{"formula": "Pt4Au2Si7", "sg": "C2/m, monoclinic", "xc": "DFT (r2SCAN)", "field gradient Vzz (Au) [×10²¹ V/m²]": 12.7, "field gradient's asymmetry (Au)": 0.88, "quadrupole coupling size (Au) [MHz]": 167, "highest NQR line (Au) [MHz]": 93.9}
{"formula": "La4RuIr", "sg": "C2/c, monoclinic", "xc": "DFT (r2SCAN)", "field gradient Vzz (Ir) [×10²¹ V/m²]": 8.02, "field gradient's asymmetry (Ir)": 0.90}
{"formula": "Hf2TiNiIr2Al3", "sg": "Amm2, orthorhombic", "xc": "DFT (r2SCAN)", "field gradient Vzz (Ir) [×10²¹ V/m²]": 40.3, "field gradient's asymmetry (Ir)": 0.20, "quadrupole coupling size (Ir) [MHz]": 795, "highest NQR line (Ir) [MHz]": 400}
{"formula": "Nb3AuGa2", "sg": "Cmmm, orthorhombic", "xc": "DFT (r2SCAN)", "field gradient Vzz (Au) [×10²¹ V/m²]": -29.0, "field gradient's asymmetry (Au)": 0.27, "quadrupole coupling size (Au) [MHz]": 383, "highest NQR line (Au) [MHz]": 194}
{"formula": "Ag3IrBr2F6", "sg": "C2/m, monoclinic", "xc": "DFT (r2SCAN)", "field gradient Vzz (Ir) [×10²¹ V/m²]": 27.7, "field gradient's asymmetry (Ir)": 0.56, "quadrupole coupling size (Ir) [MHz]": 546, "highest NQR line (Ir) [MHz]": 287}
{"formula": "Ba2RhPt", "sg": "Amm2, orthorhombic", "xc": "DFT (r2SCAN)", "field gradient Vzz (Rh) [×10²¹ V/m²]": -2.54, "field gradient's asymmetry (Rh)": 0.93, "field gradient Vzz (Pt) [×10²¹ V/m²]": -16.7, "field gradient's asymmetry (Pt)": 0.27}
{"formula": "Ca3IrCu2", "sg": "Pnma, orthorhombic", "xc": "DFT (r2SCAN)", "field gradient Vzz (Ir) [×10²¹ V/m²]": 11.4, "field gradient's asymmetry (Ir)": 0.26, "quadrupole coupling size (Ir) [MHz]": 225, "highest NQR line (Ir) [MHz]": 114}
{"formula": "HgAl2Te4", "sg": "I-4", "xc": "r²SCAN+rVV10", "field gradient Vzz (Hg) [×10²¹ V/m²]": 2.18, "field gradient's asymmetry (Hg)": 0.00, "quadrupole coupling size (Hg) [MHz]": 20.4, "highest NQR line (Hg) [MHz]": 10.2}
{"formula": "AuZnSn2", "sg": "R3m, rhombohedral", "xc": "DFT (r2SCAN)", "field gradient Vzz (Au) [×10²¹ V/m²]": 9.39, "field gradient's asymmetry (Au)": 0.01, "quadrupole coupling size (Au) [MHz]": 124, "highest NQR line (Au) [MHz]": 62.1}
{"formula": "BaAg2AuBr8", "sg": "P-1, triclinic", "xc": "r²SCAN+rVV10", "field gradient Vzz (Ag) [×10²¹ V/m²]": -4.25, "field gradient's asymmetry (Ag)": 0.81}
{"formula": "MoMnRh14", "sg": "P4/mmm, tetragonal", "xc": "DFT (r2SCAN)", "field gradient Vzz (Mo) [×10²¹ V/m²]": -1.40, "field gradient's asymmetry (Mo)": 0.00, "quadrupole coupling size (Mo) [MHz]": 0.747, "highest NQR line (Mo) [MHz]": 0.224, "field gradient Vzz (Mn) [×10²¹ V/m²]": 0.78, "field gradient's asymmetry (Mn)": 0.00}
{"formula": "Sr2CuAu6Si", "sg": "R-3m, rhombohedral", "xc": "DFT (r2SCAN)", "field gradient Vzz (Au) [×10²¹ V/m²]": -26.7, "field gradient's asymmetry (Au)": 0.18, "quadrupole coupling size (Au) [MHz]": 353, "highest NQR line (Au) [MHz]": 177}
{"formula": "La4AuAsS2", "sg": "P2/m", "xc": "r²SCAN+rVV10", "field gradient Vzz (Au) [×10²¹ V/m²]": -13.1, "field gradient's asymmetry (Au)": 0.33, "quadrupole coupling size (Au) [MHz]": 173, "highest NQR line (Au) [MHz]": 87.8}
{"formula": "C12H12HgI2N2", "sg": "P-1", "xc": "r²SCAN+rVV10", "field gradient Vzz (Hg) [×10²¹ V/m²]": 18.2, "field gradient's asymmetry (Hg)": 0.27, "quadrupole coupling size (Hg) [MHz]": 171, "highest NQR line (Hg) [MHz]": 86.3}
{"formula": "Ti2PdAu", "sg": "P4/mmm, tetragonal", "xc": "DFT (r2SCAN)", "field gradient Vzz (Au) [×10²¹ V/m²]": -15.8, "field gradient's asymmetry (Au)": 0.00, "quadrupole coupling size (Au) [MHz]": 208, "highest NQR line (Au) [MHz]": 104}
{"formula": "Zr3PtAl3", "sg": "Cmcm, orthorhombic", "xc": "DFT (r2SCAN)", "field gradient Vzz (Pt) [×10²¹ V/m²]": -16.8, "field gradient's asymmetry (Pt)": 0.88}